F on O's site in a stack of monoclinic HfO₂(010) between TiN(001) electrodes with 7.5 more O per nm², 3-fold Hf-coordinated site in m-HfO₂, 4.5 Å from the electrode's outermost plane at interface 1, 9.4×10¹³ cm⁻² by DFT-r2SCAN (remark: one site in one model; includes a wider rearrangement of the stack; not checked against measurements) => formation energy with E_F at the electrode Fermi level, relative to F₂ and O₂ molecules -0.47 eV